With r²SCAN, we obtain for a (100)-oriented surface of SrNi2Si (strontium nickel silicide) (space group No. 59) (film 4.0 angstroms in thickness) a vacuum work function of 3.31 eV.
With r²SCAN, we obtain for a (100)-oriented surface of In4GaAs5 (indium gallium arsenide) (space group No. 82) (film 14.2 angstroms in thickness) an electron affinity (EA) of 3.79 eV.
With HSE, we obtain for CsCdCl2Br (space group No. 123) a calculated largest energy gap near the Fermi level of 2.535 eV and a calculated energy separation between the highest filled and lowest empty states of 2.535 eV.
With HSE, we obtain for a (001)-oriented surface of AgNiO2 (silver nickel oxide) (space group No. 15) (film 7.4 angstroms in thickness) a net magnetization of 0.25 Bohr magnetons per atom.